DFT results

Formula & Space group & Case & Functional & Result \\
\hline
Cu2BeSiSe4 & I-42m & temperature: 300 & r²SCAN & lattice thermal conductivity along c at 300 K by the Boltzmann equation in r2SCAN 6.58 W/(m K) \\
ordered K₀.₅Li₀.₅O & P6₃/mmc & (101̄1) slab & r²SCAN & surface energy 0.2 J/m2 \\
Be2SiS4 & P21 & - & HSE & theoretical band gap 3.8 eV \\
MgTiN2 & Pnma & - & HSE & volume 11 Å³/atom \\
ordered PdI₁.₅Br₀.₅ & P2₁ & - & an optimally tuned hybrid (PBE-based) & tuned share of exact exchange at short range 35.4 %; spread of the Wannier function that it's tuned on 2.32 Å² \\
MgAl7 & Fm-3m & - & r²SCAN & volume 17 Å³/atom \\
CuBe2GaSe4 & I-42m & - & r²SCAN & shear modulus 42 GPa; Young's modulus 107 GPa \\
CdGa4ON4 & R3m & temperature: 300 & Boltzmann equation in r²SCAN & mean lattice thermal conductivity in r2SCAN at 300 K 50.7 W/(m K); lattice thermal conductivity in its worst direction at 300 K by the Boltzmann equation in r2SCAN 17.67 W/(m K); ratio of the best direction's lattice thermal conductivity to the worst's at 300 K by the Boltzmann equation in r2SCAN 3.80; mean width of the phonons, as a share of their frequency, at 300 K by the Boltzmann equation in r2SCAN 0.36 %; share of the lattice thermal conductivity that is tunnelling between modes at 300 K by the Boltzmann equation in r2SCAN 0.18 % \\